Simulation summary

optB88-vdW run on Sb2AlP2As (I4/mmm, tetragonal) (remark: doubtful) finished: electronic density of states near the Fermi level (within about 0.2 eV) = 0.192 states/eV per atom
r2SCAN meta-GGA run on Co2PtAl4 (R-3m, rhombohedral) finished: volumetric mass density = 7.437 g/cm3, average nearest-neighbor distance = 2.427 Å, lattice parameter a = 4.082 Å, lattice constant c = 19.53 Å, average Pt-site bond length (14 nearest neighbors) = 2.681 Å
r²SCAN+SOC run on In7Ge5 (Pmm2) finished: E_form = 0.23 eV/atom
DFT (PBEsol) run on Mg6MnAs2 (P-62m, hexagonal), +1.5% uniaxial strain along [0001] finished: electronic density of states near the Fermi level (within about 0.2 eV) = 0.595 states/eV per atom, spin polarization P close to the Fermi level = -49.44 %, largest single-site spin moment (m_max) = 3.410 μB, E_MCA (positive: easy axis, negative: easy plane) = -0.004 meV per atom, MAE density (easy axis if positive) = -0.030 MJ/m³, atomic orbital magnetic moment (most magnetic element) = 0.032 μB